4H-SiC, complex formed by antisite carbon on the silicon sublattice and a silicon monovacancy (CSi–VSi), 4H polytype, charge -2, spin 1, on the hexagonal site of Si and the quasi-cubic site of Si, about C1 symmetry, nucleus: Si with 4 C at 1.82 to 1.91 Å, 3.78 Å from the atom with the most spin / DD-PBE0 on HSE06 geometries / net spin on the atom (in its Voronoi cell) 0.007 electrons
diamond cubic Si (space group Fd-3m), Mg on Si's site, charge 0, spin 1, about C3v symmetry, nucleus: Si with 3 Si at 2.33 Å and 1 Mg at 2.49 Å, 4.18 Å from the atom with the most spin / HSE06 / net spin on the atom (in its Voronoi cell) 0.007 electrons / net s spin on the atom (in its PAW sphere) -0.001 electrons / net p spin on the atom (in its PAW sphere) 0.002 electrons / net d spin on the atom (in its PAW sphere) 0.002 electrons
monoclinic HfO2 (space group P2_1/c, #14), complex formed by an oxygen monovacancy and an oxygen monovacancy (VO–VO), charge +1, spin 1/2, on the O site with 4 Hf at a mean 2.20 Å and the O site with 3 Hf at a mean 2.08 Å, about C1 symmetry, nucleus: Hf with 6 O at 2.03 to 2.23 Å, 5.19 Å from the atom with the most spin / r2SCAN on HSE06 geometries / net spin on the atom (in its Voronoi cell) 0.034 electrons